Mg3IrO6 (No. 148); r²SCAN; theoretical density 5.54 g cm⁻³; cohesive energy per atom 5.00 eV/atom